## wurtzite aluminium nitride, scandium–nitrogen defect pair (Sc$_{\mathrm{Al}}$–N$_{\mathrm{i}}$), Cs-symmetric defect, net charge -1
PBEsol at r²SCAN's lattice results
bond length r(N–N) in the defect center: 1.476 angstrom